Calculated properties

formula, symmetry, theory, remark, formation energy [eV per atom]
Bi2RuTiO6, R-3m, MACE-MPA-0+D3(BJ) (machine-learned potential), -, -1.70
IrCuAl2, Cmme, LDA, doubtful: it includes the strain energy of another functional's geometry, -0.69